Q: What does PBEsol give for CaZrO3 crystallized in a perovskite lattice ((001) film at +3% biaxial strain, space group Cc, pseudocubic axes a ≤ b, single domain at 0 K and fixed strain) (remark: not checked against measurements)?
A: The lowest principal static k-value is 21.9, the middle principal value of the diagonalised static permittivity tensor is 25.1 and the largest principal static dielectric constant is 28.9.

Q: What does scalar-relativistic r2SCAN give for an isolated pair of neutral Be and Au atoms (lowest electronic state found, head-on collision, by centre-of-mass energy) (remark: not checked against measurements)?
A: The distance of closest approach at 1 eV is 1.504 Å, the distance of closest approach at 3 eV is 1.425 Å, the distance of closest approach at 10 eV is 1.262 Å, the distance of closest approach at 30 eV is 1.058 Å, the distance of closest approach at 100 eV is 0.816 Å and the distance of closest approach at 300 eV is 0.596 Å.

Task: estimate the rev-vdW-DF2//r2SCAN+rVV10 result for the reaction MoCl5 → MoCl4* + Cl* at a full inhibitor layer of 1,3-dimethylimidazol-2-ylidene (bound by IMe → C5H7N2* + ½ H2; 3.4 per nm²) on W(110) (clean surface) (1.48 nm² surface unit cell) (remark: not checked against measurements; an unconfirmed saddle; the inhibitors move aside, over an unknown barrier).
Answer: transition-state level, with the zero of energy at the separated reactants -2.74 eV, reaction barrier from the adsorbed state -0.19 eV and ΔETS = ETS(with inhibitor) − ETS(without inhibitor), best site on each surface 3.40 eV

Q: What does rev-vdW-DF2 give for Sb in place of one N atom in the top plane of the TiN(100) surface (Sb relaxes off the site) (remark: this method missed its lab check on pure metals)?
A: The substitution energy (Sb taken from gaseous SbH3 minus 3/2 H2, N returned to gaseous NH3 minus 3/2 H2) is -0.68 eV.

Q: What does rev-vdW-DF2//r2SCAN+rVV10 give for the reaction SiCl2(g) → SiCl2* (addition to dangling bonds; the Si atom bridges the two sites) at the two atoms of one dimer (bare Si and bare Si) on clean Si(001)-(2×1) surface (surface cell area 2.36 nm²) (remark: not checked against measurements)?
A: The energy change on going from the separated reactants to the product is -2.22 eV.

Q: What does ωB97M-V//r2SCAN+rVV10 give for the etch step HCl(g) → Cl (on 2 Sr) + H (on 1 OH) (HCl splitting its H-Cl bond, starting over Sr and O) on hydroxylated tetragonal SrTiO3(001), SrO-ended, with 3.3 OH that bridge two Sr and 3.3 lattice OH per nm² (1.21 nm² cell) (remark: not checked against measurements; the surface is metastable, as it has a lower form)?
A: The energy change from the separated reactants to the product is -1.75 eV and the energy of the lowest-lying product found for the same dissociation relative to the separated reactants (connectivity may differ from that written) is -2.15 eV.

Q: What does DLPNO-CCSD(T)/CBS//B3LYP-D4 plus ωB97M-V/SMD solvation give for HCl attack on an In(OH)2(H2O)-PH2 cluster representing InP with In–P bond rupture in aqueous medium (explicit solvation by 3 extra waters, 1 molar etchant in preassociated form, bond from metal to entering group formed first) (remark: this method missed its lab check; includes the metal's uptake of water; the metal may hold too few waters)?
A: The free energy of the product complex with respect to the isolated reactants at 25 °C is -48.3 kJ mol⁻¹.

Q: What does r2SCAN+rVV10 give for an adsorbed W cluster of 2 atoms on alpha-cristobalite SiO2 (101) having 4.9 Si-CH3 terminations per nm² (lowest in energy among the flat-lying isomers)?
A: The minimum intra-cluster W-W bond length is 2.11 Å, the distance to the nearest surface H atom is 2.40 Å, the Q_Bader of the cluster is 0.12 e, the μ_spin(cluster), Hirshfeld is 0.1 Bohr magnetons and the cluster–support adhesion energy, E_adh (gas-phase cluster fixed in the adsorbed geometry as reference, positive for binding) is 0.61 eV.

Q: What does HSE06-D3(BJ)//r2SCAN+rVV10 give for the ligand transfer O* + CCl4 → O-CCl3* + Cl*, which hands Cl to a top Ti atom (originally bonded to 5 O) on bare rutile TiO2(110) (1.15 nm² cell) (remark: not checked against measurements; sensitive to the slab's thickness; the saddle may be that of another motion)?
A: The energy barrier from the adsorbed state is 1.35 eV, the relative energy of the transition state, with the separated reactants as zero is 0.52 eV and the overall barrier (largest rise from any state to a later one) is 1.35 eV.

Q: What does LDA give for antipolar Pbca-ZrO2 with 3.12% of the host cations replaced by magnesium and 1.56% of the oxygen sites left vacant to compensate (coherent with the (001) plane of the polar phase at +3% biaxial strain, in its own most stable orientation, one SQS supercell (Zr31MgO63)) (remark: not checked against measurements)?
A: The short lattice constant of the pseudocubic cell is 4.860 Å, the intermediate pseudocubic lattice parameter is 5.165 Å and the longest edge of the pseudocubic cell is 5.359 Å.

Task: estimate the r2SCAN-D4//ωB97X-D3(BJ) result for gaseous Sn(OH)3 (name: trihydroxotin) (remark: not checked against measurements).
Answer: IE_v 8.95 eV, IE_ad 8.15 eV, VEA 2.04 eV, adiabatic electron affinity (EA_a) 2.84 eV and VDE (anion) 3.30 eV

Q: What does HSE06 give for F at the Se position (F_Se) in As2Se3 (arsenic triselenide) [No. 12] (at the 4i position with 3 As nearest neighbours at 2.64 Å on average) (remark: this method missed its lab check)?
A: The trap level Et − Ev (+/-) is 0.57 eV and the trap depth Ec − Et (+/-) is 0.45 eV.

Task: estimate the r2SCAN+rVV10//rev-vdW-DF2 result for the reaction HCl* → Cl* + H* on Ru(0001) precovered with 7.9 Cl per nm² (1.02 nm² cell) (remark: the same calculation in rev-vdW-DF2 missed its lab check on clean surfaces' barriers).
Answer: forward barrier Ea,fwd, referenced to the adsorbed reactant 0.42 eV, transition-state energy relative to the separately adsorbed products 0.69 eV and TS energy vs. gas-phase reactant 0.25 eV

Task: estimate the r2SCAN+rVV10 result for cerium-doped Hf0.5Zr0.5O2 in the polar Pca2_1 phase, Ce on 12.5% of cation sites ((001) thin film under -2% biaxial strain, one quasirandom Hf14Zr14Ce4O64 supercell).
Answer: calculated density 8.277 g/cm³ and effective polar phonon frequency ω_eff 307 1/cm

Q: What does B2GP-PLYP-D3(BJ)//ωB97X-D3(BJ) give for the gas-phase electron-impact dissociative ionization CuI + e⁻ → Cu⁺ + I + 2e⁻ (remark: not checked against measurements; includes a large, rough spin-orbit shift)?
A: The thermodynamic energy threshold E_thr at 0 K is 10.59 eV.

Task: estimate the LDA result for titanium-doped ZrO2 in the polar Pca2_1 phase, Ti on 18.8% of cation sites (fully relaxed, one Zr26Ti6O64 special quasirandom structure (SQS), single-domain, x_1 along the long axis and x_3 along P, with P referenced to fluorite) (remark: not checked against measurements).
Answer: e31 piezoelectric coefficient -2.69 C/m2, e32 piezoelectric coefficient -2.47 C/m2, e15 piezoelectric coefficient -0.62 C/m2 and e24 piezoelectric coefficient 0.89 C/m2